Calculations on Fe3Pd5 [Cmmm] (spins alternating (100) planes) with vdW-DF-cx yield a density of states within about 0.4 eV of the Fermi level of 0.941 states/eV per atom and a largest spin moment on one atom of 3.231 μB. With r²SCAN, we obtain for CoNiPd2Si4 [Pm] a density of states within about 0.4 eV of the Fermi level of 0.268 states/eV per atom.